The band of the Si-H stretch of SiH bonded to three Si (one mode per cell) at the reacting site after the step Si2H6(g) → Si2H5* + H* (at two neighbouring top atoms (bare Si and bare Si)) on otherwise H-passivated (111) surface of Si (1.2 nm² cell) was studied in r2SCAN+rVV10 (remark: not checked against measurements; the product may have lower forms), where its integrated IR absorption intensity per cell, polarised along the surface normal equals 9.7 km/mol.
The band of the bend of CH bonded to two C and Pt (the 4th highest in wavenumber of 4 such; one mode per cell) at the reacting site after the step Pt(MeCp)Me3 → C9H15Pt* + H* (Pt(MeCp)Me3 dissociates at a C-H bond of the ring's methyl) on pristine Ir(111) (1.0 nm² cell) was studied in r2SCAN+rVV10 (remark: not checked against measurements; the product may have lower forms), where its integrated IR absorption intensity per cell, polarised along the surface normal equals 5.0 km/mol.
Within r2SCAN+rVV10, the band of the umbrella of CH3 bonded to Si (2 modes per cell) at the reacting site after the step O-H* + O-SiMe2(NMe2)* → (O)2SiMe2* + HNMe2 (earlier: SiMe2(NMe2)2 binds at O-H and loses NMe2 as HNMe2) on (0001)-oriented α-Al₂O₃ with a hydroxylated surface (15.3 bridging OH sites/nm²) (1.4 nm² cell) (remark: not checked against measurements; the product may have lower forms) is found to have an integrated IR absorption intensity per cell, polarised along the surface normal of 34 km/mol.
The band of the wag of H bonded to Ru and Si (the higher in wavenumber of 2 such; one mode per cell) at the reacting site before the step SiH3* → SiH2* + H* (earlier: SiH4 dissociates at its bond to H) on pristine Ru(0001) (1.0 nm² cell) was studied in DFT-PBEsol (remark: not checked against measurements; other bonds also changed, which the equation doesn't show), where its integrated IR absorption intensity per cell, polarised along the surface normal equals 0.0 km/mol.
Within r2SCAN+rVV10, the band of the Rh-O stretch of O bonded to Mo and Rh (2 modes per cell) at the reacting site before the step MoO2Cl* → MoO2* + Cl* (earlier: MoO2Cl2 dissociates at its bond to Cl) on pristine Rh(111) (1.0 nm² cell) (remark: not checked against measurements) is found to have an integrated IR absorption intensity per cell, polarised along the surface normal of 2.4 km/mol.
The band of the symmetric Si-O stretch of O bonded to Ga and Si (mixed with the Ga-O stretch of O bonded to Ga and Si; one mode per cell) at the reacting site after the step O-H* + O-SiH2(NHtBu)* → (O)2SiH2* + tBuNH2 (earlier: SiH2(NHtBu)2 binds at O-H and loses NHtBu as tBuNH2) on amorphous InGaZnO4 with 6.9 OH per nm² (1.2 nm² cell) was studied in DFT-PBEsol (remark: not checked against measurements; one small patch, and a learned potential made the glass; the product may have lower forms; rough, from few k-points), where its infrared band strength per cell, summed over the two in-plane axes equals 21 km/mol.
The band of the Ga-N stretch of NH2 bonded to Ga (2 modes per cell) at the reacting site after the step N-H* + HfCl4 → N-HfCl3* + HCl on saturated GaN(101̄0) with one Ga–NH₂ bond per topmost Ga and one N–H bond per topmost N (1.0 nm² cell) was studied in DFT-PBEsol (remark: not checked against measurements; the product may have lower forms; rough, from few k-points), where its infrared band strength per cell, summed over the two in-plane axes equals 120 km/mol.
The band of the antisymmetric Si-Cl stretch of Cl bonded to Si (2 modes per cell) at the reacting site after the step O-SiMe3* + SiCl4 → O-SiCl3* + SiMe3Cl (earlier: SiMe3(NMe2) binds at O-H and loses NMe2 as HNMe2) on hydroxylated α-cristobalite SiO₂(101) (single silanols, 4.9 OH/nm²) (1.6 nm² cell) was studied in r2SCAN+rVV10 (remark: not checked against measurements; the product may have lower forms), where its integrated IR absorption intensity per cell, polarised along the surface normal equals 0.4 km/mol.
The band of the antisymmetric N-H stretch of hydrogen-bonded NH2 bonded to Hf and Si (one mode per cell) at the reacting site after the step N-H* + HfCl4 → N-HfCl3* + HCl on (0001) surface of β-Si₃N₄ bearing 6.0 NH₂ and 6.0 NH per square nanometer (1.5 nm² cell) was studied in DFT-PBEsol (remark: not checked against measurements; the product may have lower forms), where its integrated IR absorption intensity per cell, polarised along the surface normal equals 41 km/mol.
The band of the antisymmetric Hf-O stretch of O bonded to two Hf (one mode per cell) at the reacting site after the step O-H* + Hf(OMe)4 → O-Hf(OMe)3* + MeOH on (1̄11) facet of monoclinic HfO₂ hydroxylated to 2.3 terminal and 2.3 bridging OH sites per nm² (1.3 nm² cell) was studied in r2SCAN+rVV10 (remark: not checked against measurements; the product may have lower forms), where its integrated IR absorption intensity per cell, polarised along the surface normal equals 77 km/mol.
Within rev-vdW-DF2, the band of the wag of NH2 bonded to Al (mixed with the torsion of NH3 bonded to Al; torsion of NH2 bonded to Al; the 4th highest in wavenumber of 4 such; 2 modes per cell) on AlN(0001) surface with 75% of the surface Al sites terminated by NH₂ and 25% by NH₃ (1.0 nm² cell) (remark: not checked against measurements; the slab has an unscreened polarization field) is found to have an integrated IR absorption intensity per cell, polarised along the surface normal of 0.0 km/mol.
The band of the symmetric Mo-O stretch of O bonded to Mo (one mode per cell) at the reacting site after the step Ge-H* + MoO2Cl2 → Ge-MoO2Cl* + HCl on H-terminated Ge(111) (one H per surface Ge atom) (1.2 nm² cell) was studied in rev-vdW-DF2 (remark: not checked against measurements; the product may have lower forms), where its integrated IR absorption intensity per cell, polarised along the surface normal equals 21 km/mol.